First-principles data

Compound & Functional & Remark & Result \\
\hline
coherent epitaxial Pd film on Mo(110) & r2SCAN+rVV10 & this method missed its lab check on wetting; this method wrongly makes the bulk metal magnetic & film growth energy per atom for ML 1 with unstrained bulk metal as the reference (negative sign = wetting) -0.75 eV; layer 2 addition energy per atom, relative to the equilibrium bulk metal 0.05 eV; layer 3 addition energy per atom, relative to the equilibrium bulk metal 0.15 eV; change in surface free energy from the first ML at 0 K, with the metal chemical potential set to the bulk metal -1.72 J m-2 \\
pseudomorphic Fe on TiN(111) with a full monolayer of O on the next N sites & rev-vdW-DF2 & the same calculation in r2SCAN+rVV10 missed its lab check on wetting; an idealized termination & film growth energy per atom for ML 1 with unstrained bulk metal as the reference (negative sign = wetting) 1.78 eV; layer 2 addition energy per atom, relative to the equilibrium bulk metal -0.03 eV; layer 3 addition energy per atom, relative to the equilibrium bulk metal 0.74 eV; change in surface free energy from the first ML at 0 K, with the metal chemical potential set to the bulk metal 3.69 J m-2; monolayer binding energy per adatom, relative to atoms in vacuum, for the first ML (> 0 if bound) 3.25 eV \\
coherent epitaxial Co film on Ag(111) & PBEsol & the same calculation in r2SCAN+rVV10 missed its lab check on wetting & film growth energy per atom for ML 1 with unstrained bulk metal as the reference (negative sign = wetting) 1.58 eV; layer 2 addition energy per atom, relative to the equilibrium bulk metal 0.12 eV; layer 3 addition energy per atom, relative to the equilibrium bulk metal 0.51 eV; change in surface free energy from the first ML at 0 K, with the metal chemical potential set to the bulk metal 3.55 J m-2; monolayer binding energy per adatom, relative to atoms in vacuum, for the first ML (> 0 if bound) 4.24 eV; energy cost per atom of placing the first monolayer in the second layer, with the substrate's top layer above it -0.45 eV \\
pseudomorphic Pt on V(100) & PBEsol & the same calculation in r2SCAN+rVV10 missed its lab check on wetting & film growth energy per atom for ML 1 with unstrained bulk metal as the reference (negative sign = wetting) -1.43 eV; layer 2 addition energy per atom, relative to the equilibrium bulk metal 0.32 eV; layer 3 addition energy per atom, relative to the equilibrium bulk metal 0.18 eV; change in surface free energy from the first ML at 0 K, with the metal chemical potential set to the bulk metal -2.61 J m-2; energy cost per atom of placing the first monolayer in the second layer, with the substrate's top layer above it 0.79 eV \\